* TiZnGa in P6_3/mmc, #194: DFT (r2SCAN) D(E) averaged from about 0.2 eV below to about 0.2 eV above E_F 0.373 states/eV per atom
* Ti3Ga in I4/mmm, #139: DFT (PBEsol) D(E) averaged from about 0.2 eV below to about 0.2 eV above E_F 0.939 states/eV per atom, mean carrier speed at the Fermi energy 2.550 10⁵ m/s
* ordered Hf2In0.5Ga0.5 in Cmmm, #65, +2.4% [010] uniaxial strain, lateral dimensions fixed: DFT (PBEsol) D(E) averaged from about 0.2 eV below to about 0.2 eV above E_F 0.424 states/eV per atom, E_strain 4.530 meV per atom, tension-positive uniaxial stress 2.978 GPa
* Ti5Se3S in Cm, #8: optB88-vdW D(E) averaged from about 0.2 eV below to about 0.2 eV above E_F 0.776 states/eV per atom
* Pu2O3 (plutonium(III) oxide) in P-3m1, #164: PBEsol+U (remark: doubtful) D(E) averaged from about 0.2 eV below to about 0.2 eV above E_F 0.778 states/eV per atom, spin polarization near E_F 100 %
* Pd2AuTe6 in P-31m, #162, +2.4% (0001) biaxial strain: DFT (PBEsol) D(E) averaged from about 0.2 eV below to about 0.2 eV above E_F 0.522 states/eV per atom, E_strain 9.631 meV per atom, average in-plane normal stress (+ tensile, − compressive) 2.660 GPa
* Cr2PtB2 in Immm, #71: DFT (r2SCAN) (remark: not the ground state; doubtful) D(E) averaged from about 0.2 eV below to about 0.2 eV above E_F 0.652 states/eV per atom
* CrCo2 in Cmcm, -1% biaxial strain in the (001) plane: DFT (PBEsol) D(E) averaged from about 0.2 eV below to about 0.2 eV above E_F 1.105 states/eV per atom, E_strain 3.959 meV per atom, average in-plane normal stress (+ tensile, − compressive) -6.464 GPa
* Rh2Pd7 in Fmmm, #69: DFT (r2SCAN) D(E) averaged from about 0.2 eV below to about 0.2 eV above E_F 0.928 states/eV per atom, spin polarization near E_F -63.95 %, largest local spin magnetic moment μ_spin 1.465 μB
* TaNbPtCo3 in R3m: MS1 D(E) averaged from about 0.2 eV below to about 0.2 eV above E_F 1.062 states/eV per atom
* Co3Si2 in R-3m, #166: v2-sregTM D(E) averaged from about 0.2 eV below to about 0.2 eV above E_F 0.711 states/eV per atom, spin polarization near E_F -38.42 %, largest local spin magnetic moment μ_spin 0.432 μB
* TaPt2S2Se4 in P3m1, #156, +1% strain applied along the [11-20] axis: DFT (LDA) D(E) averaged from about 0.2 eV below to about 0.2 eV above E_F 0.282 states/eV per atom
* PdAuBi2 in P-3m1, #164, at 2 GPa: DFT (LDA) D(E) averaged from about 0.2 eV below to about 0.2 eV above E_F 0.425 states/eV per atom, mean carrier speed at the Fermi energy 7.569 10⁵ m/s
* AgCuZn4 in C2/m, #12, -4.5% biaxial strain in (100), no Poisson relaxation: hybrid DFT (HSE06) (remark: doubtful: it relaxed to a cell whose proportions differ from the given one's by over 8%) D(E) averaged from about 0.2 eV below to about 0.2 eV above E_F 0.173 states/eV per atom, E_strain 42.89 meV per atom, average in-plane normal stress (+ tensile, − compressive) -11.71 GPa
* Sc2NAs in R-3m, #166: hybrid DFT (HSE06) D(E) averaged from about 0.2 eV below to about 0.2 eV above E_F 0.161 states/eV per atom, mean carrier speed at the Fermi energy 6.969 10⁵ m/s
* Ti2RuRhCo2Al2 in P-4m2, #115: DFT (PBEsol) D(E) averaged from about 0.2 eV below to about 0.2 eV above E_F 0.498 states/eV per atom, spin polarization near E_F 6.47 %, largest local spin magnetic moment μ_spin 0.281 μB
* CaCoSb2 in P4/nmm, #129, at 6 GPa: DFT (PBEsol) D(E) averaged from about 0.2 eV below to about 0.2 eV above E_F 0.540 states/eV per atom, spin polarization near E_F 12.71 %, largest local spin magnetic moment μ_spin 0.534 μB
* LaPtAsO in P4/nmm, #129: DFT (r2SCAN) D(E) averaged from about 0.2 eV below to about 0.2 eV above E_F 0.359 states/eV per atom
* Nb4Al in Fmmm, #69: DFT (LDA) D(E) averaged from about 0.2 eV below to about 0.2 eV above E_F 0.980 states/eV per atom
* HfRhIn5 in P4/mmm: MS1 D(E) averaged from about 0.2 eV below to about 0.2 eV above E_F 0.392 states/eV per atom
* Cu3AlS4 in I-42m, #121: BLYP (remark: doubtful: the average over energy may be far from the value at the Fermi level itself, and can even change the other way) D(E) averaged from about 0.2 eV below to about 0.2 eV above E_F 0.693 states/eV per atom
* TiSnN2H2 in P4mm, #99: DFT (LDA) D(E) averaged from about 0.2 eV below to about 0.2 eV above E_F 0.277 states/eV per atom
* Mn2FeSi in F-43m, #216: hybrid DFT (HSE06) (remark: doubtful) D(E) averaged from about 0.2 eV below to about 0.2 eV above E_F 0.155 states/eV per atom, spin polarization near E_F 79.55 %, largest local spin magnetic moment μ_spin 3.548 μB
* WGe2 in I4/mmm: hybrid DFT (HSE06) D(E) averaged from about 0.2 eV below to about 0.2 eV above E_F 0.108 states/eV per atom
* Y2CuO4 in I4/mmm, #139, in the Ce2CuO4 lattice: DFT (r2SCAN) D(E) averaged from about 0.2 eV below to about 0.2 eV above E_F 0.105 states/eV per atom, arithmetic mean of the Voigt and Reuss shear moduli 45.57 GPa, aggregate Young's modulus Y (VRH) 120.0 GPa, elastic stiffness coefficient c11 221.7 GPa, elastic stiffness coefficient c12 131.2 GPa, elastic stiffness coefficient c13 21.37 GPa
* Co2Cu3Pt3 in Pm: rVV10 D(E) averaged from about 0.2 eV below to about 0.2 eV above E_F 0.932 states/eV per atom, spin polarization near E_F -55.70 %, largest local spin magnetic moment μ_spin 1.760 μB
* Ti4GeC2P in P-6m2, #187, +1% strain applied along the [11-20] axis: LAK D(E) averaged from about 0.2 eV below to about 0.2 eV above E_F 0.371 states/eV per atom
* Hf2NbSb in P4/mmm, #123: DFT (PBEsol) D(E) averaged from about 0.2 eV below to about 0.2 eV above E_F 0.623 states/eV per atom, mean carrier speed at the Fermi energy 4.273 10⁵ m/s
* Y2Au3Si in Pmm2, +1.5% biaxial strain in the (100) plane: DFT (PBEsol) D(E) averaged from about 0.2 eV below to about 0.2 eV above E_F 0.479 states/eV per atom, average in-plane normal stress (+ tensile, − compressive) 3.491 GPa
* Na5CuN2 in I4/mmm, #139, +0.5% strain applied along the [001] axis: DFT (LDA) D(E) averaged from about 0.2 eV below to about 0.2 eV above E_F 0.390 states/eV per atom, E_strain 0.152 meV per atom, tension-positive uniaxial stress 0.608 GPa
* Ti6IrS2 in P-62m, #189: rMS-RPBEl D(E) averaged from about 0.2 eV below to about 0.2 eV above E_F 0.548 states/eV per atom
* PdCu2Al3 in P4/mmm, #123, +1.6% (001) biaxial strain: HSE12 D(E) averaged from about 0.2 eV below to about 0.2 eV above E_F 0.169 states/eV per atom